Computed values

bilayer of GaSe-type In2SeTe (Se-In-In-Te from the bottom) in AbbA AbbA stacking, site order: bottom to top, uppercase = anion; HSE06-D3(BJ) on r2SCAN+rVV10 geometries (remark: not checked against measurements; sensitive to the layer spacing, which this method didn't relax); E_rel (reference: AbbA BccB stacking) 159.48 meV per unit cell